{"compound": "ordered Hf0.5Zr0.5Zn2", "space_group": "No. 216", "system": "Ti_Hf center, 1 in 4", "method": "r²SCAN", "a [angstrom]": 7.297, "average distance from the impurity site to the 16 nearest atoms [angstrom]": 3.045, "relative change in volume per atom [%]": -0.637}
{"compound": "CoGaSn", "space_group": "F-43m", "system": "Al substituting for Ga, 1 in 8", "method": "r²SCAN", "a [angstrom]": 5.876, "average distance from the impurity site to the 4 nearest atoms [angstrom]": 2.549, "relative change in volume per atom [%]": -0.038}
{"compound": "intermetallic LaPdHg", "space_group": "No. 189", "method": "r²SCAN", "a [angstrom]": 7.821, "c-axis length [angstrom]": 4.042, "ρ_calc [g/cm3]": 10.38, "average nearest-neighbor distance [angstrom]": 2.968, "shortest interatomic contact [angstrom]": 2.861}
{"compound": "Sr6Au9Ag3Al10Cd2", "space_group": "No. 3", "system": "close pair", "method": "r²SCAN", "a [angstrom]": 6.318, "b-axis length [angstrom]": 10.79, "c-axis length [angstrom]": 10.17, "shortest Cd–Cd distance [angstrom]": 4.048}
{"compound": "LuCuIn", "space_group": "P31m", "system": "Sc substituting for Lu, 1 in 9", "method": "r²SCAN", "a [angstrom]": 7.382, "c-axis length [angstrom]": 3.746, "average distance from the impurity site to the 11 nearest atoms [angstrom]": 3.040, "relative change in volume per atom [%]": -0.780}
{"compound": "CoV", "space_group": "Pm-3m", "system": "Mn substituting for Co, 1 in 16", "method": "r²SCAN", "remark": "doubtful", "a [angstrom]": 2.886, "average distance from the impurity site to the 8 nearest atoms [angstrom]": 2.486, "relative change in volume per atom [%]": -0.264}
{"compound": "strontium gold arsenide SrAuAs", "space_group": "No. 194", "method": "r²SCAN", "a [angstrom]": 4.489, "c-axis length [angstrom]": 8.522}
{"compound": "scandium indium aluminum nitride Sc3In2Al2N7", "space_group": "No. 166", "system": "Zn_In center, 16.7% Zn", "method": "r²SCAN", "a [angstrom]": 3.119, "c-axis length [angstrom]": 53.74, "average distance from the impurity site to the 6 nearest atoms [angstrom]": 2.274, "relative change in volume per atom [%]": -0.973}
{"compound": "beryllium silver iodide BeAg2I4", "space_group": "No. 121", "system": "Br_I center, 25% Br", "method": "HSE06", "a [angstrom]": 6.558, "c-axis length [angstrom]": 11.42, "average nearest-neighbor distance at the doped site [angstrom]": 2.159, "relative change in volume per atom [%]": -3.568}
{"compound": "Fe3CoAl4", "space_group": "P4/mmm", "method": "PBEsol", "a [angstrom]": 2.838, "c-axis length [angstrom]": 11.37}
{"compound": "SnSSe", "space_group": "No. 5", "method": "PBEsol", "a [angstrom]": 11.82, "b-axis length [angstrom]": 5.891, "c-axis length [angstrom]": 5.719}
{"compound": "fergusonite YNbO4", "system": "Rh_Nb center, 1 in 4", "method": "r²SCAN", "a [angstrom]": 6.935, "b-axis length [angstrom]": 10.94, "c-axis length [angstrom]": 5.048, "average distance from the impurity site to the 4 nearest atoms [angstrom]": 1.905, "relative change in volume per atom [%]": -0.776}
{"compound": "C54-TiSi2", "system": "Cr_Si center, 1 in 24", "method": "r²SCAN", "a [angstrom]": 4.781, "b-axis length [angstrom]": 8.199, "c-axis length [angstrom]": 8.557, "average distance from the impurity site to the 10 nearest atoms [angstrom]": 2.631, "relative change in volume per atom [%]": 0.146}
{"compound": "A15 Ta3Au", "space_group": "Pm-3n", "method": "r²SCAN", "a [angstrom]": 5.210, "experimental value": "a = 5.224 Å (A15)"}
{"compound": "ordered Hf0.5Ti0.5GeO4", "space_group": "No. 6", "method": "HSE06", "a [angstrom]": 4.542, "b-axis length [angstrom]": 2.986, "c-axis length [angstrom]": 9.141}
{"compound": "intermetallic Mo3ScCo8", "space_group": "No. 5", "system": "far pair", "method": "r²SCAN", "remark": "doubtful", "a [angstrom]": 10.04, "b-axis length [angstrom]": 8.755, "c-axis length [angstrom]": 6.936, "shortest Sc–Sc distance [angstrom]": 3.641}